Computed values

r²SCAN gives the (111) face of Tc4FeAl5 in Pmmm, No. 47 a surface energy of 1.99 J/m².
r²SCAN gives the (10-17) face of Hf3Co8Cu in R3m, No. 160 a surface energy of 2.50 J/m².
r²SCAN gives the (01-12) surface of Nb3W2Mo4 in P-3m1 a surface energy of 3.12 J/m².
r²SCAN+rVV10 gives the (110) surface of sulvanite-type Cu3TaSe4 in P-43m a surface energy of 0.77 J/m².
r²SCAN gives the (211) face of BeAl2S4 in I-4, No. 82 a surface energy of 0.79 J/m².
r²SCAN predicts that the (112) face of Zr3GeO8 in I-42m, No. 121 has a surface energy of 1.52 J/m².
r²SCAN predicts that the (021) face of RaSc2F8 in C2/m, No. 12 (remark: perhaps lowered by a distortion) has a surface energy of 0.31 J/m².
r²SCAN predicts that the (100) face of B2AsP in I-42d, No. 122 has a surface energy of 1.83 J/m².
r²SCAN+rVV10 predicts that the (201) face of La2Te in Pnma, No. 62 (remark: perhaps lowered by a distortion) has a surface energy of 0.82 J/m².
r²SCAN gives the (011) face of Sc2Ni2Zn in Immm, No. 71 (no spin) a surface energy of 1.65 J/m².
r²SCAN predicts that the (105) face of LaTi2N2 in Immm, No. 71 has a surface energy of 1.25 J/m².
r²SCAN predicts that the (100) surface of MgAl2S4 in Fd-3m has a surface energy of 0.52 J/m².
r²SCAN+rVV10 gives the (001) face of Sc2SiSe in I4_1/amd, No. 141 a surface energy of 0.93 J/m².
r²SCAN gives the (100) face of Cu8GeS6 in Pna2_1, No. 33 a surface energy of 0.23 J/m².
r²SCAN+rVV10 gives the (21-30) face of ordered Mg0.125Zn0.875O in P3m1, No. 156 a surface energy of 1.40 J/m².
r²SCAN gives the (130) face of Zr4BN in Cmmm, No. 65 a surface energy of 1.74 J/m².
r²SCAN gives the (001) face of YAl3Ge3 in Cmc2_1, No. 36 a surface energy of 0.66 J/m².
r²SCAN predicts that the (011) face of SrGa2Te4 in Cccm, No. 66 has a surface energy of 0.21 J/m².
r²SCAN predicts that the (010) surface of TiAsTe in Immm has a surface energy of 0.49 J/m².
r²SCAN predicts that the (11-23) face of Ta2Ni3Si Laves phase has a surface energy of 2.83 J/m².
r²SCAN gives the (111) face of Mo2BeB in Amm2, No. 38 a surface energy of 3.18 J/m².
r²SCAN predicts that the (10-11) face of CuMn2O6 in P-31m, No. 162 has a surface energy of 0.69 J/m².
r²SCAN gives the (01-18) surface of Zn2Ti5N3 in R-3m a surface energy of 1.96 J/m².
r²SCAN predicts that the (01-15) surface of ZnAlSbTe in R3m (remark: may be polar) has a surface energy of 0.67 J/m².